Simulation summary

With PET-MAD-S 1.6 (machine-learned potential), we obtain for Cd2GeS4 in I-4 (remark: without LO-TO splitting) an ω_max(Γ) of 375 1/cm.
With WC, we obtain for AgAuCaSr in F-43m an electronic density of states near the Fermi level (within about 0.2 eV) of 0.734 states/eV per atom and a ⟨vF⟩ of 5.916 10⁵ m/s.
Calculations on SnCs2Cl3Br in I4mm with AM05 yield an E_form of -1.54 eV per atom.
Calculations on CuRhTi in C2/c (biaxial ε∥ = +3%, (010) plane) with GGA-PBEsol yield an electronic density of states near the Fermi level (within about 0.2 eV) of 0.529 states/eV per atom, a strain energy of 25.34 meV/atom and a mean in-plane stress (negative in compression) of 9.476 GPa.
Calculations on AgAlS2 in P42/m with HSE yield an E_form of -0.85 eV per atom.
Calculations on BiSbOS2 in Ima2 with HSE (remark: doubtful: it includes the strain energy of another functional's geometry) yield an E_form of -0.49 eV per atom.
Calculations on hexagonal SnPt (biaxial ε∥ = +1.5%, (0001) plane) with HISS yield an electronic density of states near the Fermi level (within about 0.2 eV) of 0.291 states/eV per atom, a ⟨vF⟩ of 13.17 10⁵ m/s, a strain energy of 8.352 meV/atom and a mean in-plane stress (negative in compression) of 4.463 GPa.
With GGA-PBEsol, we obtain for Hf2N2O in I4/mmm (remark: without LO-TO splitting) an ω_max(Γ) of 811 1/cm.
Calculations on Nb3ZrC2N2 in P3m1 with HSE12+SOC yield a calculated Eg of 0.00 eV.
With r²SCAN, we obtain for Ca2SrO3 in P-3m1 (P = 3 GPa) a lattice parameter a of 3.443 Å, a c of 8.463 Å, a crystallographic density Dx of 4.123 g/cm³, an average nearest-neighbor distance ⟨dNN⟩ of 2.421 Å, a shortest Ca–X distance (X in the first shell) of 2.404 Å and a largest Ca–ligand distance in the first coordination shell of 2.404 Å.
With PET-OMat-S (machine-learned potential), we obtain for ordered Cd0.5Zn0.5SnSb2 in I-4 (P = 4.5 GPa) a mean atomic volume of 31.4 Å³ per atom.
Calculations on InHgTlCl6 in P312 with DD-r2SCANH yield a calculated Eg of 5.21 eV.
Calculations on GaAlMnTi in I4/mmm with PBEsol+SOC yield a magnetic moment of 0.60 μB/atom.
Calculations on ordered Al0.25Ga0.75P0.75As0.25 in Pm with PET-OMAD-S (machine-learned potential) yield a Debye temperature from elastic constants of 385.2 K.
Calculations on Sn6Cu3Ni2Co in R-3 with r2SCAN+rVV10 yield an electronic density of states near the Fermi level (within about 0.4 eV) of 0.470 states/eV per atom and an excess enthalpy over a mechanical mixture of P-3m1 NiCuSn2 and P-3m1 CoCuSn2 of 0.545 meV/atom.
With GGA-PBEsol, we obtain for MgPd3Ag2 in P-3m1 a lowest optical phonon frequency at Γ (imaginary shown as negative) of 89.66 1/cm.
Calculations on ordered ScAl0.25In0.75O3 in P-1 with r²SCAN yield an E_form of -2.92 eV per atom.
Calculations on Pt2Cd in P-3m1 with r²SCAN yield an intrinsic resistivity at 300 K of 6.5 μΩ cm.
With r2SCAN+SOC, we obtain for MoV2 in Fmmm an electronic density of states near the Fermi level (within about 0.2 eV) of 1.086 states/eV per atom and a ⟨vF⟩ of 4.452 10⁵ m/s.
Calculations on ordered In0.5Ga0.5Te in P4/mmm (P = 1.5 GPa) with r²SCAN yield a lattice parameter a of 4.245 Å, a c of 6.024 Å, a crystallographic density Dx of 6.727 g/cm³, an average nearest-neighbor distance ⟨dNN⟩ of 3.002 Å, a shortest Ga–X distance (X in the first shell) of 3.002 Å and a largest Ga–ligand distance in the first coordination shell of 3.012 Å.
Calculations on Cd5MgS4Te2 in P1 with GGA-PBEsol yield a Debye temperature from elastic constants of 200.9 K.
With GGA-PBEsol, we obtain for NdCsS2 in P63/mmc (P = 1 GPa) a mean atomic volume of 28.9 Å³ per atom.
Calculations on Rh5Nb in Cmmm (ε_biax = +2.4% in the (001) plane, all other strains zero) with r²SCAN yield an electronic density of states near the Fermi level (within about 0.2 eV) of 0.827 states/eV per atom, a strain energy of 29.57 meV/atom and a mean in-plane stress (negative in compression) of 12.88 GPa.
In experiments on unstrained NbN (cubic, Fm-3m), the density is 8360 kg/m³. Calculations on niobium nitride in I41md (biaxial ε∥ = -2.4%, (001) plane) with r²SCAN yield a lattice parameter a of 2.835 Å, a c of 10.42 Å, a crystallographic density Dx of 8.477 g/cm³, an average nearest-neighbor distance ⟨dNN⟩ of 2.181 Å, a shortest Nb–X distance (X in the first shell) of 2.181 Å and a largest Nb–ligand distance in the first coordination shell of 2.249 Å.